DFT results

1. Mg4TeSe3 (P-43m): r²SCAN+rVV10 formation energy per atom -1.33 eV per atom
2. ordered Mg₀.₅Cd₀.₅Se (P4̄m2): hybrid DFT (HSE06) cell volume per atom 27.6 Å³/atom
3. orthorhombic SrHfO₃ (Pnma): r²SCAN for the defects, against the other code's G0W0 band edges p-type Fermi-level pinning energy relative to the G₀W₀ valence band maximum 1.47 eV, n-type doping limit below the G0W0 CBM 0.27 eV
4. DyGaO₃ (Pnma): r²SCAN+rVV10 calculated density 8.54 g cm⁻³, energy above the convex hull of competing phases 11 meV per atom